At the r2SCAN+SOC level, Ta<sub>4</sub>SiC (space group P2/m, monoclinic) shows an atomic volume of 15.8 Å3/atom.
At the DFT-PBEsol level, Z-phase CrTaN shows a density of states within about 0.2 eV of the Fermi energy of 0.354 states/eV per atom.
According to DFT-PBEsol, Cu<sub>2</sub>ScInO<sub>2</sub>Te<sub>2</sub> (space group P4mm, tetragonal) (at 15 GPa) has a density of states within about 0.2 eV of the Fermi energy of 0.192 states/eV per atom.
According to DFT-HSE06, BiCdBaH (space group P3m1, trigonal) (at the lattice parameters of BaMgBiH) has a calculated bandgap energy of 0.95 eV.